First-principles data

r2SCAN meta-GGA run on InGaZnO₄ in the amorphous phase, 19 non-hydroxyl O atoms (those within 4 Å of the defect) at an O vacancy holding two H (charge +2; as one H on metal and a hydroxyl; the missing O was bonded to 2 Ga and 1 Zn; nearest metals Ga at 1.8 Å, Ga at 1.9 Å, Zn at 2.5 Å, Zn at 3.9 Å and Ga at 3.9 Å) (remark: not checked against measurements; a learned potential made the glass; without the cell's charged background, about 0.2 eV higher per unit of positive charge) finished: mean initial-state O 1s binding-energy shift (relative to the same atoms without the defect) = 0.08 eV